{"formula": "CdCl2-type NiI2", "case": "ultrathin sheet, 1 monolayer", "xc": "PBE+D3(BJ)", "remark": "not the ground state", "ionization potential [eV]": 5.1}